When the rearranged defect that replaces one Pd with C in PdSi (Pnma) is calculated with DFT-r2SCAN, the distance from the C defect atom to the nearest Pd site of the perfect lattice is 1.16 Å.